Computed values

Calculations on the reaction cyclo[C(C(CH2)2)CCHC(CH3)CHCH]* + O* → cyclo[C(C(CH)(CH2))CCHC(CH3)CHCH]* + OH* on Ru(10-15) with RPBE//rev-vdW-DF2 yield an activation barrier from the separately adsorbed reactants of 1.39 eV.